Computed values

Q: What does rev-vdW-DF2 give for the band of the symmetric N-C stretch of CH3 bonded to N (3 modes per cell) at the reacting site after the step O-SiMe3* + Sn(NMe2)4 → O-Sn(NMe2)3* + SiMe3(NMe2) (earlier: SiMe3(NMe2) binds at O-H and loses NMe2 as HNMe2) on (101) surface of α-cristobalite SiO$_2$ with 4.9 Q³ silanols/nm² (computational cell 1.6 nm² in area) (remark: such values missed their lab check in r2SCAN+rVV10; the product may have lower forms)?
A: The intensity-weighted average harmonic wavenumber is 912 cm⁻¹.